Simulation summary

Formula  Symmetry  Functional  Average H2 desorption energy for complete release [eV per molecule]  Relative mass loss Δm/m0 on full H2 removal [%]
NaGdIrH6  F-43m  a search for the full decomposition (r2SCAN), in part estimated by learned potentials  1.09  1.60
sodium gallium hydride NaGaH3  P21/c  r2SCAN  0.35  3.16